{"formula": "amorphous InGaZnO4", "case": "Ga atom (bonded to 5 O; 3.72 Å from the defect) at an O vacancy holding one H (charge +1; as H on metal; the missing O was bonded to 2 Ga and 1 Zn; nearest metals Ga at 1.8 Å, Zn at 2.0 Å, Ga at 2.8 Å, In at 2.9 Å and In at 3.4 Å)", "xc": "HSE06 on r²SCAN geometries", "remark": "such values missed their lab check; a learned potential made the glass; includes a lasting rearrangement of the glass", "quadrupole coupling C_Q of ⁷¹Ga [MHz]": -13.7}